Computed values

The type-B ledge (close-packed, with a triangular microfacet as its riser) on the (111)-oriented surface of NiSi2 (fluorite structure, unreconstructed, single-layer step) was studied in PBEsol (remark: the same calculation in r2SCAN+rVV10 missed its lab check; not converged with the slab's thickness or the k-mesh), where its step formation energy β per unit length extrapolated to infinite terrace width from 4.4–14.3 Å wide terraces equals 99.9 meV/Å.